Computed values

Formula & System & Method & Remark & Quadrupole coupling C_Q of ¹⁷O [MHz] \\
\hline
amorphous In-Ga oxide (In:Ga = 1:5) & O atom (bonded to 1 In and 2 Ga; 3.76 Å from the defect) at interstitial H (charge +1; as a hydroxyl; nearest metals Ga at 2.4 Å, Ga at 2.5 Å, In at 2.7 Å, Ga at 2.8 Å and Ga at 3.0 Å) & HSE06 on r2SCAN geometries & such values missed their lab check; a learned potential made the glass & 4.19 \\
amorphous InZnO_x (In/Zn = 1/1) & O atom (bonded to 2 In and 2 Zn; 2.80 Å from the defect) at interstitial H (charge -1; as H on metal; nearest metals In at 1.8 Å, In at 2.0 Å, In at 2.9 Å, In at 2.9 Å and In at 3.0 Å) & LAK on r2SCAN geometries & such values missed their lab check; a learned potential made the glass; usually not the lowest form at this charge & -1.29 \\
amorphous indium gallium zinc oxide with an atomic ratio of In:Ga:Zn = 2:1:1 & O atom (bonded to 1 In and 3 Zn at 2.04 to 2.11 Å), sample 2, generated by quenching, no defect introduced & HSE06 on r2SCAN geometries & such values missed their lab check; a learned potential made the glass & 3.77 \\
amorphous-phase InGaZnO$_{4}$ & O atom (bonded to 1 In, 1 Ga and 2 Zn; 2.89 Å from the defect) at interstitial H (charge +1; as a hydroxyl; nearest metals Zn at 2.2 Å, In at 2.6 Å, Ga at 2.7 Å, In at 2.8 Å and Ga at 2.9 Å) & LAK on r2SCAN geometries & such values missed their lab check; a learned potential made the glass & 2.25 \\